Formula	Symmetry	System	Functional	Remark	Result	expt.
312 MAX phase Ti3C2Ge	-	+1.5% biaxial strain in the (0001) plane	PBEsol	without LO-TO splitting	top optical phonon 664 cm-1	unstrained Ti3C2Ge (P63/mmc): highest zone-centre phonon 664 cm⁻¹ (highest Raman-active mode, A1g, Raman spectroscopy)
Pb2ZrNbO6	P4/mmm	-	LDA	-	density 8.592 g/cm³; mean distance to the nearest neighbour 2.183 Å; lattice constant a 4.063 Å; lattice constant c 8.132 Å; mean distance from the Nb site to its 6 nearest neighbours 2.015 Å	-
GaAlSc2Mg2O8	Pm, #6	-	PBEsol	-	energy of formation -3.00 eV/atom	-
Hg2MnTe3	Cm, #8	-	LDA	-	largest spin moment on one atom 3.844 μB	-
Ge2STe	Cm, #8	+2.4% uniaxial strain along [100], other dimensions held	PBE	doubtful: the result may have an error that comes from the set-up or the analysis	longest distance from Ge to its first shell of neighbours 3.320 Å	-
InCu2ScO4	C2/m, #12	+2% biaxial strain in the (010) plane	PBEsol+U	doubtful	hole mass (harmonic mean over directions) 3.457 m_e	-
NaLiC2	Imm2	+1% biaxial strain in the (010) plane	PBE	-	lattice constant b 5.073 Å; lattice constant c 6.034 Å; density 1.434 g/cm³; mean distance to the nearest neighbour 1.824 Å; strain normal to the (010) plane -0.469 %	-
LiNa4F5	I4/mmm, #139	-	PBE	-	mean electron mass 0.63 m_e	-